Relaxed structures from a DFT study of N on Se's site in Ge4Se3S (P-1)

They can include metastable forms and reference structures, such as a clean host or a free molecule. Learned potentials proposed many of the starting structures, and made any amorphous part.

A periodic cell (Ge32NS8Se23, charge -1), relaxed in r2SCAN+rVV10:
64
Lattice="-11.7588 0.0165 -0.0215 3.5389 -2.9523 -10.8487 -3.7098 -11.5476 0.0072" pbc="T T T"
Ge -5.861 -13.456 -9.498
Ge -11.683 -12.925 -9.454
Ge -3.412 -10.58 -9.462
Ge -7.039 -7.675 -9.538
Ge -1.073 -7.678 -9.532
Ge -9.766 -10.651 -9.409
Ge -4.53 -4.794 -9.442
Ge 1.406 -4.723 -9.44
Se -8.37 -13.819 -9.2
Se -2.468 -13.728 -9.228
Se -5.934 -10.927 -9.23
Se -9.548 -8.016 -9.23
Se -3.596 -8.027 -9.241
Se -7.055 -5.12 -9.235
Se -1.139 -5.146 -9.241
N -11.572 -11.081 -8.876
S -2.861 -10.933 -7.143
Ge -12.108 -10.687 -7.063
Se -0.646 -8.066 -7.067
S -4.064 -5.16 -7.071
S -9.971 -5.08 -7.081
S -8.834 -10.935 -7.038
Se -6.559 -8.007 -7.039
Se -7.594 -2.224 -6.966
Se -1.717 -2.238 -7.007
Ge -2.89 -13.315 -6.767
Ge -4.023 -7.581 -6.757
Ge -9.939 -7.518 -6.77
Ge -1.671 -4.786 -6.755
Ge -8.792 -13.324 -6.687
Ge -6.479 -10.546 -6.746
Ge -7.581 -4.746 -6.75
Ge -10.238 -9.74 -4.17
Ge -7.933 -6.934 -4.158
Ge -8.973 -1.16 -4.213
Ge -4.346 -9.724 -4.118
Ge -2.044 -6.951 -4.115
Ge 0.427 -3.961 -4.124
Ge -5.447 -3.945 -4.147
Ge -3.108 -1.153 -4.149
Se -5.41 -6.494 -3.859
Se -10.172 -12.275 -3.829
Se -4.299 -12.265 -3.825
S -7.853 -9.342 -3.796
S -1.974 -9.347 -3.774
Se -11.293 -6.491 -3.84
S -8.95 -3.575 -3.798
S -3.063 -3.571 -3.79
Se -10.763 -9.359 -1.658
Se -11.864 -3.561 -1.652
Se -5.982 -3.586 -1.652
Se -9.433 -0.664 -1.676
Se -4.896 -9.333 -1.627
Se -8.373 -6.452 -1.648
Se -2.511 -6.44 -1.611
Se -3.557 -0.665 -1.646
Ge -13.283 -9.684 -1.4
Ge -7.417 -9.679 -1.411
Ge -5.013 -6.806 -1.352
Ge -8.504 -3.915 -1.421
Ge -2.627 -3.904 -1.406
Ge -10.87 -6.842 -1.323
Ge -6.056 -1.053 -1.325
Ge -0.165 -1.043 -1.318

A periodic cell (Ge32NS8Se23, charge +1), relaxed in r2SCAN+rVV10:
64
Lattice="-11.7588 0.0165 -0.0215 3.5389 -2.9523 -10.8487 -3.7098 -11.5476 0.0072" pbc="T T T"
Ge -11.676 -12.959 -9.569
Ge -1.095 -7.678 -9.599
Ge -5.83 -13.453 -9.482
Ge -9.685 -10.657 -9.453
Ge -3.428 -10.573 -9.507
Ge -6.998 -7.683 -9.535
Ge 1.409 -4.777 -9.477
Ge -4.506 -4.814 -9.418
Se -2.428 -13.766 -9.25
Se -5.91 -10.933 -9.154
Se -9.506 -8.059 -9.241
Se -3.585 -8.05 -9.185
Se -7.02 -5.15 -9.2
Se -1.13 -5.173 -9.177
Se -8.309 -13.848 -9.109
N -11.483 -11.151 -8.919
S -2.773 -10.974 -7.181
Ge -12.127 -10.68 -7.176
S -8.845 -10.94 -7.114
Se -0.596 -8.162 -7.118
S -4.055 -5.172 -7.058
S -9.955 -5.13 -7.106
Se -7.575 -2.249 -7.141
Se -6.556 -8.01 -7.035
Se -1.662 -2.248 -7.012
Ge -2.835 -13.362 -6.795
Ge -9.899 -7.561 -6.781
Ge -6.504 -10.532 -6.672
Ge -4.029 -7.58 -6.697
Ge -7.586 -4.764 -6.716
Ge -1.669 -4.783 -6.692
Ge -8.827 -13.309 -6.629
Ge -12.734 -12.633 -4.134
Ge -10.291 -9.709 -4.134
Ge -4.346 -9.72 -4.133
Ge -7.972 -6.915 -4.142
Ge -2.059 -6.928 -4.125
Ge -5.456 -3.928 -4.14
Ge 0.421 -3.933 -4.139
Ge -3.121 -1.134 -4.115
Se -10.211 -12.249 -3.824
Se -4.307 -12.25 -3.819
S -7.909 -9.328 -3.788
Se -11.31 -6.468 -3.844
Se -5.45 -6.471 -3.829
S -8.955 -3.506 -3.812
S -3.074 -3.549 -3.784
S -1.989 -9.319 -3.738
Se -4.925 -9.325 -1.662
Se -6 -3.569 -1.652
Se -11.868 -3.549 -1.67
Se -10.805 -9.33 -1.63
Se -8.398 -6.414 -1.646
Se -2.522 -6.439 -1.637
Se -3.578 -0.666 -1.626
Se -9.452 -0.641 -1.639
Ge -13.307 -9.666 -1.373
Ge -7.441 -9.674 -1.404
Ge -8.525 -3.881 -1.433
Ge -2.627 -3.901 -1.405
Ge -10.898 -6.8 -1.336
Ge -5.019 -6.806 -1.341
Ge -6.08 -1.041 -1.325
Ge -0.192 -1.037 -1.314

A periodic cell (Ge32NS8Se23, atomic moments summing to 0.7 μB), relaxed in r2SCAN+rVV10:
64
Lattice="-11.7588 0.0165 -0.0215 3.5389 -2.9523 -10.8487 -3.7098 -11.5476 0.0072" pbc="T T T"
Ge -1.088 -7.68 -9.565
Ge -5.846 -13.455 -9.491
Ge -11.68 -12.947 -9.513
Ge -3.421 -10.576 -9.479
Ge -7.021 -7.679 -9.534
Ge 1.404 -4.75 -9.462
Ge -9.72 -10.652 -9.431
Ge -4.52 -4.802 -9.429
Se -8.343 -13.83 -9.156
Se -2.451 -13.749 -9.244
Se -5.924 -10.931 -9.19
Se -9.529 -8.037 -9.236
Se -3.594 -8.038 -9.209
Se -1.137 -5.159 -9.211
Se -7.041 -5.134 -9.216
N -11.525 -11.117 -8.901
S -2.813 -10.957 -7.156
S -8.843 -10.935 -7.078
Ge -12.12 -10.683 -7.122
Se -0.621 -8.12 -7.09
S -4.067 -5.165 -7.063
S -9.968 -5.103 -7.095
Se -7.585 -2.235 -7.061
Se -6.556 -8.001 -7.033
Se -1.687 -2.24 -7.011
Ge -2.859 -13.344 -6.784
Ge -9.921 -7.537 -6.776
Ge -8.807 -13.317 -6.659
Ge -6.492 -10.534 -6.708
Ge -4.025 -7.578 -6.723
Ge -7.587 -4.756 -6.733
Ge -1.676 -4.782 -6.726
Ge -10.259 -9.728 -4.154
Ge -7.951 -6.925 -4.153
Ge -9.002 -1.118 -4.171
Ge -4.345 -9.719 -4.124
Ge -2.055 -6.936 -4.115
Ge -5.451 -3.935 -4.139
Ge 0.426 -3.948 -4.132
Ge -3.117 -1.141 -4.126
Se -10.192 -12.267 -3.83
Se -4.306 -12.254 -3.822
S -7.876 -9.338 -3.797
S -1.98 -9.331 -3.763
Se -11.304 -6.48 -3.843
Se -5.431 -6.481 -3.841
S -3.067 -3.559 -3.786
S -8.948 -3.537 -3.809
Se -11.866 -3.557 -1.661
Se -9.438 -0.655 -1.656
Se -10.781 -9.346 -1.646
Se -4.912 -9.331 -1.643
Se -8.384 -6.439 -1.648
Se -2.511 -6.44 -1.618
Se -5.989 -3.578 -1.646
Se -3.564 -0.666 -1.627
Ge -13.294 -9.675 -1.394
Ge -7.43 -9.677 -1.41
Ge -8.514 -3.904 -1.43
Ge -2.626 -3.903 -1.405
Ge -10.883 -6.823 -1.331
Ge -5.012 -6.807 -1.343
Ge -6.066 -1.047 -1.326
Ge -0.174 -1.042 -1.317

A periodic cell (Ge32NS8Se23, charge -1), relaxed in r2SCAN+rVV10:
64
Lattice="-11.7588 0.0165 -0.0215 3.5389 -2.9523 -10.8487 -3.7098 -11.5476 0.0072" pbc="T T T"
Ge -11.764 -13.415 -9.574
Ge -6.94 -7.665 -9.554
Ge -5.868 -13.442 -9.543
Ge -9.326 -10.579 -9.464
Ge -1.066 -7.654 -9.542
Ge 1.375 -4.782 -9.451
Ge -3.433 -10.579 -9.438
Ge -4.48 -4.826 -9.423
Se -7.005 -5.135 -9.26
Se -8.368 -13.842 -9.24
Se -2.5 -13.811 -9.198
Se -5.958 -10.909 -9.224
Se -0.081 -10.902 -9.201
Se -9.441 -8.043 -9.24
Se -3.565 -8.04 -9.216
Se -1.145 -5.126 -9.209
S -8.884 -10.918 -7.082
S -3.005 -10.905 -7.06
S -9.93 -5.131 -7.093
Se -7.633 -2.209 -7.056
Se -6.522 -7.992 -7.038
Se -0.635 -7.988 -7.033
S -4.057 -5.149 -7.048
Se -1.752 -2.22 -7.038
Ge -7.551 -4.734 -6.762
Ge -8.838 -13.332 -6.736
Ge -2.947 -13.316 -6.661
Ge -6.495 -10.539 -6.731
Ge -0.621 -10.535 -6.682
Ge -4.003 -7.569 -6.709
Ge -9.879 -7.547 -6.737
Ge -1.668 -4.753 -6.71
Ge -4.366 -9.731 -4.172
Ge -10.251 -9.744 -4.119
Ge -2.025 -6.962 -4.138
Ge -7.919 -6.909 -4.125
Ge -11.288 -3.959 -4.108
Ge -5.44 -3.942 -4.114
Ge -3.168 -1.14 -4.105
Se -4.377 -12.267 -3.898
Se -11.262 -6.534 -3.861
Ge -12.937 -12.486 -3.816
Se -10.305 -12.261 -3.788
S -1.999 -9.352 -3.845
S -7.851 -9.326 -3.817
Se -5.393 -6.488 -3.843
S -3.048 -3.551 -3.782
S -8.961 -3.468 -3.731
N -13.427 -12.022 -2.014
Se -10.773 -9.439 -1.662
Se -4.889 -9.361 -1.658
Se -11.775 -3.558 -1.662
Se -2.459 -6.458 -1.645
Se -8.377 -6.431 -1.632
Se -5.956 -3.589 -1.636
Se -3.579 -0.655 -1.618
Ge -13.33 -10.169 -1.476
Ge -7.42 -9.663 -1.44
Ge -10.895 -6.904 -1.355
Ge -8.498 -3.895 -1.411
Ge -2.543 -3.902 -1.412
Ge 0.243 -0.938 -1.424
Ge -4.955 -6.842 -1.341
Ge -6.085 -1.046 -1.334

A periodic cell (Ge32NS8Se23, charge +1), relaxed in r2SCAN+rVV10:
64
Lattice="-11.7588 0.0165 -0.0215 3.5389 -2.9523 -10.8487 -3.7098 -11.5476 0.0072" pbc="T T T"
Ge -11.73 -13.433 -9.63
Ge -5.844 -13.438 -9.539
Ge -9.302 -10.586 -9.475
Ge -3.43 -10.58 -9.465
Ge -6.928 -7.671 -9.544
Ge -1.051 -7.677 -9.535
Ge 1.399 -4.821 -9.46
Ge -4.469 -4.819 -9.427
Se -8.336 -13.839 -9.208
Se -2.455 -13.833 -9.232
Se -5.946 -10.911 -9.227
Se -0.058 -10.937 -9.222
Se -9.431 -8.052 -9.235
Se -3.555 -8.044 -9.225
Se -6.983 -5.152 -9.221
Se -1.115 -5.156 -9.197
S -8.875 -10.93 -7.094
S -2.98 -10.938 -7.086
S -9.921 -5.162 -7.104
S -4.031 -5.161 -7.063
Se -7.601 -2.236 -7.121
Se -6.509 -8.006 -7.041
Se -0.632 -8.046 -7.024
Se -1.688 -2.226 -7.034
Ge -8.825 -13.335 -6.732
Ge -2.88 -13.345 -6.728
Ge -12.364 -10.57 -6.745
Ge -6.487 -10.548 -6.738
Ge -9.874 -7.579 -6.742
Ge -3.987 -7.579 -6.727
Ge -7.549 -4.754 -6.744
Ge -1.646 -4.762 -6.706
Ge -4.374 -9.697 -4.205
Ge -7.938 -6.913 -4.173
Ge -5.438 -3.947 -4.173
Ge -3.172 -1.141 -4.161
Ge -10.295 -9.714 -4.129
Ge -2.04 -6.906 -4.14
Ge 0.43 -3.926 -4.096
Ge -12.911 -12.513 -3.776
Se -10.373 -12.235 -3.764
Se -4.401 -12.211 -3.798
S -7.907 -9.319 -3.804
Se -11.291 -6.463 -3.83
Se -5.419 -6.477 -3.835
S -3.059 -3.542 -3.783
S -2.047 -9.284 -3.713
S -9.005 -3.389 -3.705
N -13.52 -11.945 -2.045
Se -10.828 -9.397 -1.672
Se -4.956 -9.324 -1.73
Se -8.4 -6.411 -1.679
Se -2.501 -6.41 -1.666
Se -5.972 -3.584 -1.687
Se -11.819 -3.498 -1.673
Se -3.621 -0.654 -1.67
Ge -13.336 -10.127 -1.439
Ge -7.464 -9.668 -1.432
Ge -8.485 -3.898 -1.357
Ge -2.588 -3.863 -1.403
Ge 0.189 -0.925 -1.4
Ge -10.915 -6.858 -1.32
Ge -4.992 -6.814 -1.341
Ge -6.096 -1.067 -1.301

A periodic cell (Ge32NS8Se23, atomic moments summing to 0.7 μB), relaxed in r2SCAN+rVV10 with forces of up to 0.11 eV/Å left:
64
Lattice="-11.7588 0.0165 -0.0215 3.5389 -2.9523 -10.8487 -3.7098 -11.5476 0.0072" pbc="T T T"
Ge -11.741 -13.427 -9.595
Ge -6.935 -7.669 -9.552
Ge -5.855 -13.437 -9.536
Ge -9.315 -10.586 -9.472
Ge -1.059 -7.661 -9.534
Ge 1.384 -4.804 -9.457
Ge -3.43 -10.582 -9.447
Ge -4.476 -4.827 -9.429
Se -8.353 -13.846 -9.227
Se -2.476 -13.824 -9.218
Se -5.952 -10.907 -9.232
Se -0.072 -10.918 -9.214
Se -9.438 -8.049 -9.241
Se -3.559 -8.047 -9.224
Se -6.998 -5.142 -9.247
Se -1.133 -5.135 -9.21
S -8.879 -10.924 -7.089
S -2.991 -10.92 -7.068
S -4.048 -5.15 -7.055
S -9.924 -5.146 -7.1
Se -7.612 -2.231 -7.084
Se -6.518 -8.002 -7.043
Se -0.636 -8.022 -7.025
Se -1.72 -2.223 -7.031
Ge -7.548 -4.753 -6.757
Ge -8.828 -13.334 -6.741
Ge -2.909 -13.331 -6.703
Ge -12.368 -10.547 -6.726
Ge -6.491 -10.546 -6.74
Ge -9.877 -7.562 -6.744
Ge -3.997 -7.57 -6.723
Ge -1.66 -4.76 -6.71
Ge -4.377 -9.707 -4.19
Ge -7.927 -6.921 -4.156
Ge -5.435 -3.948 -4.153
Ge -10.271 -9.728 -4.133
Ge -2.037 -6.931 -4.131
Ge -11.312 -3.936 -4.118
Ge -3.168 -1.143 -4.14
Ge -12.916 -12.508 -3.801
Se -10.337 -12.248 -3.794
Se -4.39 -12.232 -3.839
S -7.874 -9.332 -3.819
S -2.027 -9.319 -3.776
Se -11.277 -6.499 -3.847
Se -5.406 -6.486 -3.846
S -3.05 -3.55 -3.791
S -8.983 -3.428 -3.725
N -13.475 -11.985 -2.04
Se -10.8 -9.422 -1.677
Se -4.928 -9.342 -1.697
Se -8.38 -6.419 -1.662
Se -5.962 -3.588 -1.67
Se -11.797 -3.532 -1.671
Se -3.6 -0.652 -1.65
Se -2.477 -6.442 -1.642
Ge -13.333 -10.148 -1.463
Ge -7.45 -9.661 -1.44
Ge -8.488 -3.895 -1.388
Ge -2.568 -3.884 -1.415
Ge 0.218 -0.937 -1.412
Ge -10.897 -6.885 -1.342
Ge -4.978 -6.824 -1.346
Ge -6.093 -1.058 -1.33

A periodic cell (Ge32NS8Se23, charge -1), relaxed in r2SCAN+rVV10 with forces of up to 0.11 eV/Å left:
64
Lattice="-11.7588 0.0165 -0.0215 3.5389 -2.9523 -10.8487 -3.7098 -11.5476 0.0072" pbc="T T T"
Ge -5.828 -13.437 -9.497
Ge -6.973 -7.657 -9.522
Ge -1.071 -7.676 -9.494
Ge -4.513 -4.808 -9.493
Ge -3.453 -10.602 -9.398
Ge -9.358 -10.534 -9.399
Ge 1.385 -4.775 -9.386
Se -8.303 -13.835 -9.28
Se -7.016 -5.153 -9.269
Se -5.983 -10.918 -9.196
Se -3.576 -8.064 -9.221
Se -9.478 -7.978 -9.228
Se -1.158 -5.138 -9.239
Se -2.351 -13.812 -9.125
Ge -11.479 -13.612 -9.145
Se -0.064 -11.01 -9.124
N -7.296 -2.447 -7.317
S -8.966 -10.919 -7.068
S -4.073 -5.155 -7.088
S -9.948 -5.028 -7.065
S -3.007 -10.907 -7.033
Se -6.558 -7.994 -7.02
Se -0.644 -7.985 -6.994
Se -1.724 -2.233 -7.005
Ge -1.684 -4.781 -6.751
Ge -7.466 -4.286 -6.765
Ge -5.503 -1.94 -6.788
Ge -2.913 -13.338 -6.698
Ge -6.586 -10.564 -6.711
Ge -12.359 -10.513 -6.715
Ge -4.036 -7.566 -6.734
Ge -9.858 -7.433 -6.736
Ge -10.261 -9.715 -4.182
Ge -7.933 -6.912 -4.185
Ge -5.454 -3.955 -4.191
Ge 0.409 -3.96 -4.16
Ge -3.118 -1.162 -4.173
Ge -9.042 -1.118 -4.152
Ge -4.362 -9.746 -4.139
Ge -2.042 -6.954 -4.147
Se -10.225 -12.258 -3.886
Se -11.287 -6.487 -3.858
Se -5.41 -6.495 -3.866
Se -4.311 -12.285 -3.818
S -1.977 -9.362 -3.776
S -7.87 -9.324 -3.828
S -3.068 -3.582 -3.816
S -8.963 -3.536 -3.842
Se -10.761 -9.352 -1.679
Se -8.366 -6.433 -1.675
Se -11.866 -3.582 -1.677
Se -5.997 -3.57 -1.687
Se -9.431 -0.674 -1.655
Se -3.569 -0.665 -1.672
Se -4.89 -9.367 -1.649
Se -2.492 -6.458 -1.642
Ge -8.511 -3.901 -1.46
Ge -13.277 -9.686 -1.397
Ge -7.411 -9.68 -1.448
Ge -4.988 -6.845 -1.352
Ge -2.629 -3.921 -1.432
Ge -6.071 -1.049 -1.376
Ge -10.86 -6.826 -1.346
Ge -0.172 -1.075 -1.281

A periodic cell (Ge32NS8Se23, charge +1), relaxed in r2SCAN+rVV10 with forces of up to 0.11 eV/Å left:
64
Lattice="-11.7588 0.0165 -0.0215 3.5389 -2.9523 -10.8487 -3.7098 -11.5476 0.0072" pbc="T T T"
Ge -5.947 -13.379 -9.63
Ge -1.06 -7.679 -9.596
Ge -7.019 -7.597 -9.586
Ge -3.47 -10.576 -9.501
Ge -4.585 -4.748 -9.533
Ge -9.255 -10.595 -9.319
Se -3.574 -8.05 -9.301
Se -1.085 -5.154 -9.294
Ge 1.474 -4.876 -9.317
Se -8.433 -13.781 -9.176
Se -6.004 -10.88 -9.238
Se -9.481 -8.036 -9.195
Se -2.227 -13.896 -9.121
Se 0.032 -11.153 -9.085
Se -7.081 -5.057 -9.124
Ge -11.535 -13.6 -8.863
S -4.037 -5.156 -7.161
S -2.999 -10.919 -7.11
Se -6.527 -7.962 -7.083
Se -0.647 -8.032 -7.075
N -7.252 -2.484 -7.139
Se -1.706 -2.234 -7.124
S -8.923 -10.917 -6.986
S -9.953 -5.089 -6.996
Ge -4.009 -7.561 -6.82
Ge -1.657 -4.778 -6.823
Ge -6.533 -10.527 -6.725
Ge -9.875 -7.5 -6.672
Ge -2.952 -13.313 -6.646
Ge -0.648 -10.535 -6.612
Ge -7.473 -4.344 -6.588
Ge -5.444 -1.932 -6.632
Ge -10.227 -9.733 -4.182
Ge -4.381 -9.72 -4.16
Ge -7.893 -6.924 -4.187
Ge -2.033 -6.925 -4.165
Ge -5.425 -3.964 -4.175
Ge 0.436 -3.966 -4.165
Ge -3.139 -1.159 -4.177
Ge -9.033 -1.12 -4.124
Se -10.224 -12.277 -3.879
Se -4.322 -12.277 -3.89
S -7.832 -9.344 -3.854
Se -11.27 -6.494 -3.873
Se -5.368 -6.5 -3.892
S -3.047 -3.579 -3.854
S -1.978 -9.351 -3.827
S -8.944 -3.536 -3.84
Se -10.773 -9.357 -1.679
Se -4.865 -9.377 -1.658
Se -8.341 -6.452 -1.679
Se -2.469 -6.464 -1.655
Se -11.871 -3.555 -1.691
Se -5.96 -3.596 -1.686
Se -3.546 -0.684 -1.673
Se -9.469 -0.645 -1.653
Ge -7.388 -9.696 -1.477
Ge -13.307 -9.644 -1.469
Ge -8.484 -3.92 -1.456
Ge -2.622 -3.923 -1.476
Ge -4.955 -6.852 -1.387
Ge -10.839 -6.827 -1.363
Ge -6.043 -1.071 -1.366
Ge -0.229 -1.042 -1.382

A periodic cell (Ge32NS8Se23, atomic moments summing to 0.7 μB), relaxed in r2SCAN+rVV10:
64
Lattice="-11.7588 0.0165 -0.0215 3.5389 -2.9523 -10.8487 -3.7098 -11.5476 0.0072" pbc="T T T"
Ge -5.865 -13.416 -9.546
Ge -1.072 -7.674 -9.532
Ge -6.997 -7.639 -9.546
Ge -4.537 -4.792 -9.517
Ge -9.321 -10.557 -9.378
Ge -3.461 -10.587 -9.44
Ge 1.415 -4.817 -9.364
Se -3.583 -8.053 -9.255
Se -1.132 -5.143 -9.262
Se -8.351 -13.815 -9.23
Se -5.989 -10.903 -9.206
Se -9.486 -8.005 -9.21
Se -7.041 -5.117 -9.192
Se -2.307 -13.846 -9.128
Se -0.029 -11.065 -9.116
Ge -11.525 -13.589 -9.036
N -7.269 -2.465 -7.264
S -3.003 -10.909 -7.063
S -4.061 -5.158 -7.125
Se -1.704 -2.237 -7.05
S -8.95 -10.93 -7.047
Se -6.554 -7.989 -7.045
Se -0.654 -8.007 -7.02
S -9.944 -5.054 -7.044
Ge -4.033 -7.568 -6.768
Ge -1.676 -4.786 -6.777
Ge -2.917 -13.325 -6.673
Ge -6.568 -10.556 -6.713
Ge -12.376 -10.519 -6.682
Ge -9.869 -7.462 -6.705
Ge -7.466 -4.313 -6.706
Ge -5.469 -1.939 -6.742
Ge -10.26 -9.719 -4.17
Ge -7.932 -6.907 -4.184
Ge -5.444 -3.954 -4.193
Ge -3.127 -1.157 -4.173
Ge -4.368 -9.733 -4.147
Ge -2.042 -6.943 -4.147
Ge 0.419 -3.952 -4.149
Ge -9.049 -1.111 -4.124
Se -10.236 -12.263 -3.878
Se -11.286 -6.482 -3.855
Se -5.405 -6.493 -3.887
Se -4.316 -12.278 -3.839
S -1.979 -9.358 -3.783
S -7.866 -9.323 -3.842
S -3.06 -3.579 -3.835
S -8.96 -3.528 -3.833
Se -10.773 -9.352 -1.664
Se -4.89 -9.363 -1.656
Se -8.359 -6.44 -1.673
Se -11.879 -3.567 -1.671
Se -5.987 -3.583 -1.691
Se -3.562 -0.662 -1.675
Se -2.486 -6.449 -1.648
Se -9.452 -0.663 -1.637
Ge -7.41 -9.676 -1.467
Ge -8.502 -3.907 -1.454
Ge -2.641 -3.911 -1.45
Ge -13.296 -9.668 -1.416
Ge -4.981 -6.837 -1.379
Ge -6.059 -1.059 -1.376
Ge -10.854 -6.822 -1.346
Ge -0.208 -1.057 -1.323

A periodic cell (Ge72NS18Se53, charge +1), relaxed in r2SCAN+rVV10:
144
Lattice="7.2487 8.5952 -10.8559 7.1351 8.7137 10.8612 10.3895 -8.62 10.8881" pbc="T T T"
S 5.506 6.39 -7.063
Se 7.837 9.327 -7.024
Ge 7.879 6.78 -6.717
Ge 10.347 9.733 -6.725
Ge 13.423 4.629 -4.102
Ge 7.539 4.672 -4.108
Ge 10.015 7.606 -4.131
Ge 12.302 10.413 -4.116
Se 10.068 5.049 -3.839
S 12.393 7.99 -3.785
Se 9.483 7.957 -1.652
Se 4.675 2.222 -1.642
Se 10.561 2.169 -1.638
Se 12.976 5.088 -1.615
Se 7.081 5.151 -1.615
Se 11.826 10.879 -1.633
Ge 13.908 1.836 -1.408
Ge 2.151 1.889 -1.432
Ge 8.031 1.86 -1.417
Ge 4.576 4.77 -1.359
Ge 12.842 7.63 -1.421
Ge 6.955 7.685 -1.388
Ge 11.702 13.418 -1.429
Ge 10.469 4.707 -1.345
Ge 9.342 10.488 -1.311
Ge 6.059 1.051 1.349
Ge 11.95 1.039 1.361
Ge 17.823 1.038 1.372
Ge 8.489 3.907 1.437
Ge 14.372 3.9 1.438
Ge 10.862 6.822 1.358
Ge 16.746 6.804 1.37
Ge 13.294 9.682 1.436
Ge 15.649 12.593 1.355
Se 3.563 0.675 1.649
Se 9.448 0.652 1.645
Se 13.147 12.219 1.642
Se 15.326 0.664 1.687
Se 5.967 3.582 1.664
Se 11.848 3.573 1.663
Se 17.727 3.567 1.715
Se 8.36 6.446 1.653
Se 14.242 6.436 1.653
Se 16.662 9.343 1.662
Se 10.768 9.356 1.665
Se 15.565 15.127 1.667
S 4.147 -2.231 3.794
S 10.024 -2.242 3.803
Se 6.476 0.694 3.842
S 8.928 3.534 3.801
S 14.793 3.545 3.813
S 3.047 3.556 3.798
Se 5.396 6.481 3.847
S 7.865 9.313 3.808
S 13.737 9.322 3.801
Se 10.183 12.258 3.841
Se 12.366 0.709 3.861
Se 11.276 6.481 3.85
Se 17.147 6.471 3.871
Se 16.073 12.259 3.85
Ge 6.527 -1.86 4.129
Ge 8.993 1.107 4.135
Ge 5.429 3.932 4.145
Ge 11.305 3.925 4.148
Ge 7.915 6.889 4.143
Ge 13.792 6.898 4.142
Ge 16.114 9.705 4.15
Ge 12.703 12.677 4.129
Ge 12.399 -1.847 4.165
Ge 14.883 1.132 4.182
Ge 17.162 3.915 4.205
Ge 19.667 6.885 4.155
Ge 10.24 9.707 4.151
Ge 8.67 -0.997 6.738
Ge 10.93 1.827 6.748
Ge 7.536 4.787 6.735
Ge 13.419 4.792 6.679
Ge 9.867 7.606 6.746
Ge 18.237 10.518 6.746
Ge 12.343 10.583 6.739
Ge 12.06 -3.942 6.771
Ge 14.534 -0.958 6.785
Ge 19.296 4.745 6.77
Ge 15.742 7.583 6.76
Ge 21.62 7.562 6.776
Se 8.701 -3.553 7.025
Se 14.585 -3.53 7.029
Se 7.566 2.233 7.041
Se 13.41 2.261 7.045
Se 12.386 8.026 7.029
Se 18.269 7.963 7.049
S 11.042 -0.593 7.094
Ge 16.657 1.988 7.07
Se 19.232 2.215 7.111
S 21.684 5.137 7.09
S 9.914 5.178 7.073
S 15.766 5.188 7.075
S 20.618 10.914 7.084
S 14.722 10.966 7.078
S 16.862 -0.471 7.169
N 16.092 2.508 8.837
Se 9.192 -6.419 9.236
Se 8.119 -0.642 9.219
Se 14.049 -0.593 9.236
Se 10.508 2.281 9.23
Se 18.751 5.034 9.222
Se 6.993 5.136 9.21
Se 12.871 5.144 9.166
Se 15.3 8.035 9.245
Se 9.422 8.057 9.233
Se 11.619 -3.481 9.257
Se 21.166 8.007 9.263
Ge 16.209 4.357 9.394
Ge 10.362 4.821 9.433
Ge 9.114 -3.877 9.527
Ge 11.518 -0.915 9.463
Ge 8.02 1.891 9.529
Ge 14.325 2.027 9.464
Ge 18.645 7.572 9.542
Ge 6.915 7.673 9.511
Ge 12.799 7.664 9.52
Ge 15.375 -1.8 12.237
Ge 14.298 3.975 12.169
Ge 20.169 3.973 12.231
Ge 12.995 -4.702 12.318
Ge 17.822 1.045 12.328
Ge 11.939 1.069 12.286
Ge 16.729 6.828 12.288
Ge 22.594 6.844 12.318
Ge 10.838 6.853 12.29
Se 12.87 -2.163 12.523
Se 15.301 0.733 12.535
Se 11.791 3.61 12.478
Se 17.667 3.579 12.502
Se 14.201 6.508 12.504
Se 20.071 6.51 12.543
S 12.371 0.714 14.66
Se 14.708 3.636 14.685
Ge 14.747 1.095 15.018
Ge 17.219 4.047 14.997
Ge 11.35 4.058 14.97
Ge 16.864 1.948 17.616
Se 16.896 -0.608 17.904
S 19.243 2.341 17.953
